Within DFT-r2SCAN, PrBiHf2O7 in Cc, no. 9 (remark: 4f levels left out) is found to have a calculated band gap of 4.22 eV. Within DFT-r2SCAN, lithium beryllium silicate in Pc, no. 7 is found to have a magnetic moment of 0.00 μB/atom. Mo6OsGe in Pm-3, no. 200 was studied in DFT-r2SCAN, where its formation energy equals -0.05 eV/atom. Within r²SCAN+rVV10, Sc2Zr2O in Fd-3m is found to have a volume of 20.6 Å³/atom. LiSb2Se4 in Fd-3m was studied in r²SCAN+rVV10, from the Fermi surface, where its mean plasma frequency equals 2.41 eV. A (2 1 0) slab of MnRuSn in Pnma, no. 62 was studied in DFT-r2SCAN, where its work function equals 4.44 eV. LaHSe in P63/mmc was studied in r²SCANh, where its formation energy equals -1.82 eV/atom. Pb7Ti4Sn3O21 in R3 was studied in DFT-r2SCAN, where its volume equals 13.0 Å³/atom. Within perturbation theory (r²SCAN), KTlIn2Se4 in I422, no. 97 (temperature: 600, bands: hse06, carriers: electrons, doping: 19) is found to have an electronic permittivity, as AMSET was given it of 6.9. β-beryllium nitride (carriers: electrons) was studied in full matrix elements in PBEsol, on HSE06's bands, where its electron mobility from full matrix elements equals 400 cm²/(V s). Within DFT-r2SCAN, Li2ThS3 in C2/m, no. 12 is found to have a reflectance at 58.4 nm by TDDFT of 5.1 %, a reflectance at 30.4 nm by TDDFT of 0.38 %, a depth of absorption at 58.4 nm by TDDFT of 16.5 nm and a depth of absorption at 30.4 nm by TDDFT of 64.4 nm. Within r²SCAN+rVV10, Cs5SnBi2P in Pnma, no. 62 is found to have a calculated band gap of 0.70 eV.